## I-adsorbed Ru(10-10) (θ = 13.1 I/nm², initially adsorbate-free surface), lateral cell area of 0.92 nm²
r²SCAN+rVV10 results
remark: a rebuilt layer, which a real surface needn't reach; its electronic state is in doubt; r2SCAN+rVV10's magnetism here may be an artefact
back bonds broken per computational cell: 8

## diamond(111), with one H on each top C atom, after replacing 1.1 H per nm² by Cl, lateral cell area of 0.88 nm²
r²SCAN+rVV10 results
back bonds broken per computational cell: 0